{"compound": "N on O's site near the interface of amorphous Al2O3 on amorphous InGa3Zn2O8", "system": "0.7 Å into the amorphous Al2O3 from interface 1, at a site bonded to 3 Al", "method": "TASK", "remark": "one site in one model; the glass itself may hold the carrier; includes a wider rearrangement of the stack; not converged with the cell's size; the same calculation in HSE06 missed its lab check", "thermodynamic transition level ε(+1/0) relative to the valence band maximum of amorphous InGa3Zn2O8 [eV]": 0.77}
{"compound": "V_O–N complex near the a-HfO2/a-InGa3Zn2O8 interface", "system": "in the amorphous InGa3Zn2O8, 1.4 Å away from interface 1", "method": "HISS", "remark": "one site in one model; a metastable level in HSE06; the same calculation in HSE06 missed its lab check", "thermodynamic transition level ε(0/-1) relative to the valence band maximum of amorphous InGa3Zn2O8 [eV]": 2.73}